First-principles data

| Crystal | Space group | Functional | Energy of mixing from Cu and Al in the Fm-3m structure [meV/atom] |
|---|---|---|---|
| Al<sub>3</sub>Cu | Pm-3m, no. 221 | EAM (force field) | -120.1 |